Q: What does HISS give for a Ge dangling bond (backed by two Ge and one O) near the interface of HfO2 on Ge(001) (0.4 Å into the Ge from interface 2, the lower (001) face of Ge against HfO2, total charge 0, reaction: Ge-H + H2O → Ge-OH + H2) (remark: one path at one site in one model; an end point may not be fully relaxed; may include a change elsewhere in the stack; the path dips below its start; not checked against measurements)?
A: The reactant-state energy measured from the neutral passivated site and a gas-phase H2O molecule at infinite separation is -0.04 eV.